First-principles data

With hybrid DFT (HSE06), we obtain for AgRuNi2C (space group No. 123) (remark: without LO-TO splitting) a highest Γ-point phonon frequency of 522 cm-1.